According to r2SCAN, the (100) surface of HfO2 in Pca21 (polar orthorhombic structure, axes b < c < a, 15.7 Å slab, cut between atomic planes 0.17 Å apart, with O outermost on both sides, reconstructed in a cell of 7.13 × 7.13 Å, on one of the slab's two faces, for the O atom 0.04 Å below the outermost atom) (remark: may depend on the slab's thickness; not fully relaxed) has a QTAIM atomic charge of -1.28 e and a shortest oxygen-hafnium distance of 1.981 angstrom. At the r2SCAN ΔSCF on r2SCAN+rVV10 geometries level, a surface Ti atom (bonded to 5 O, and to N of the adsorbate; 0.9 Å below the adsorbate-free surface's top heavy atom) beside reacted Hf(NMe2)4 (split into C6H18HfN3 (on O and Ti) and C2H6N (on Ti)) on TiO₂(110) (rutile, clean surface) (adsorbed at a surface density of 0.87 × 10¹⁴ per cm²) (remark: its lab check passed, but had no case like this; other products may be lower; less sure for a transition metal in a compound) shows an initial-state contribution to the substrate-referenced titanium 2p3/2 binding-energy shift of -0.43 eV. At the HSE06 on r2SCAN+rVV10 geometries level, calcium-doped monoclinic ZrO₂, S.G. P21/c, 3.12% cation-site doping, O-site vacancies 1.56% compensating and 3.12% uncompensated (no applied stress, one SQS realization with cell contents Zr₃₁CaO₆₁) (remark: not checked against measurements; a structure wasn't relaxed in its final electronic state) shows a theoretical band-gap energy (counting any defect levels) of 1.1 eV. According to rev-vdW-DF2, HI adsorbed on Ru(0001) precovered with 1.3 PhEt per nm² (1.59 nm² cell, PhEt: ethylbenzene) has a d_min(I–Ru), adsorbate I to surface Ru of 2.73 angstrom and an I-H bond length of the adsorbed species of 1.79 angstrom. At the harmonic transition-state theory on optB88-vdW//rev-vdW-DF2 level, the elementary step N$_2$H$_4$* → NH$_2$NH* + H* on Cl-covered Rh(211) with 5.6 preadsorbed Cl atoms per nm² (1.07 nm² cell) (remark: the same calculation in rev-vdW-DF2 missed its lab check on clean surfaces' barriers; the layer rearranges into a higher form than its reference, and a lower one may exist; any barrier to entering the layer is left out) shows a log₁₀ of the reaction probability per gas-surface collision at 300 °C, without blocking by the layer of 0.0. At the LC-ωPBE-D3(BJ)/SMD//B3LYP-D4 level, the aqueous cleavage of the Si-N bond of Si(OSi(OH)3)(OH)2-NHSiH3 (a cluster model of nitride with silica on it) by H2PO4⁻ (3 added explicit waters, c(etchant) = 1 mol/L, along the associative path) (remark: this method missed its lab check; ωB97M-V's Si-N barriers are far below those from measured etch rates) shows a ΔG‡(25 °C, largest rise from reactants or any earlier minimum) of 44.8 kJ/mol and a log10 of the reaction rate per bond in 1/s from the Eyring equation at 25 °C with 1 M etchant of 4.9. At the r2SCAN level, the hydrogen interstitial neighboring boron on the indium site in zinc-blende InP in No. 216 (charge state +1) (remark: such values missed their lab check, which had only other elements; one k-point can split like atoms by about 0.3 eV) shows a mean initial-state P 2p binding energy shift of 3 atoms at 2.3 Å from the defect centre, relative to the pristine crystal of 0.70 eV, an initial-state P 2p BE shift vs. pristine bulk (one atom, 2.5 Å from defect center) of 0.41 eV, an In 3d BE(defective) − BE(pristine), initial state only, 3-atom mean for the lower-valued of 2 kinds of site at 4.0 Å from the defect centre of 0.14 eV, an average initial-state In 3d core-level shift (CLS, binding-energy scale) from pristine bulk for 5 atoms in the shell 4.0 Å from the defect center, higher in value of the shell's 2 environments of 0.45 eV and a mean initial-state In 3d binding energy shift of 3 atoms at 4.5 Å from the defect centre, relative to the pristine crystal of 0.34 eV. According to optB88-vdW//rev-vdW-DF2, the reaction 2 Ni(iPr-amd)2(g) + 3/2 SiH3Cl(g) → Ni2Si(s) + 4 CH3CH(CH3)NC(CH3)NC(CH3)CH3(g) + 1/2 SiHCl3(g) + 4 H2(g) (iPr-amd: N,N'-diisopropylacetamidinate) (remark: this method missed its lab check, putting depositions too far uphill) has an electronic energy change of the reaction, ΔE of 0.11 eV, a ΔrG at 200 °C, pi = 1 bar for every gas of -4.42 eV, a ΔrG at 300 °C, pi = 1 bar for every gas of -5.21 eV and a ΔrG at 400 °C, pi = 1 bar for every gas of -6.00 eV. At the PBE0-D3(BJ)/SMD//B3LYP-D4 level, aqueous Si-N bond scission in Si(NH₂)F₂-N(SiH₃)₂ (a cluster representing silicon nitride) by H₃PO₄ in the presence of H₃O⁺ (3 more waters included explicitly, 1 mol dm⁻³ etchant with its components already associated, proceeds associatively) (remark: this method missed its lab check) shows a Gibbs energy change ΔG for forming the prereaction complex from the separated reactants at 25 °C of 12.9 kJ/mol, a free-energy difference at 25 °C (first intermediate, an adduct, minus separated reactants) of -21.8 kJ/mol, a relative free energy of TS2 at 25 °C (Si-O bond formation, separated reactants taken as zero) of -7.4 kJ/mol, a free energy of intermediate 2 (an adduct) with respect to the isolated reactants at 25 °C of -22.3 kJ/mol, a free energy of the H-transfer transition state TS3 relative to the isolated reactants at 25 °C of 1.4 kJ/mol and a Gibbs energy of the third reaction intermediate (adduct) minus the summed Gibbs energies of the individual reactants at 25 °C of -46.5 kJ/mol. At the r2SCAN+rVV10//rev-vdW-DF2 level, the reaction CH2CH* → CH2C* + H* on Hf/N-terminated HfN(100) (remark: the same calculation in rev-vdW-DF2 missed its lab check) shows an activation barrier relative to the adsorbed reactant of 1.20 eV. At the binary-encounter-Bethe (BEB) theory on G0W0 levels//ωB97X-D3(BJ) level, gaseous (CH2SiH3)2 (name: 1,4-disilabutane) (remark: this method missed its lab check) shows a maximum total EI cross section of 14.8 Å². At the r2SCAN level, an In atom (bonded to 5 O; 3.01 Å from the defect) at interstitial H (charge -1; as a hydroxyl; nearest metals Ga at 2.6 Å, Ga at 2.6 Å, Ga at 2.7 Å, Ga at 2.8 Å and Ga at 3.0 Å) in amorphous oxide of In and Ga in the atomic ratio 1:5 (remark: such values missed their lab check, which had only other elements; a learned potential made the glass; metals trap two of the electrons, and in HSE06 such forms are almost never as stable as charge +1; includes a lasting rearrangement of the glass) shows a C_Q(¹¹⁵In) of -102 MHz and a η (EFG) of 0.75.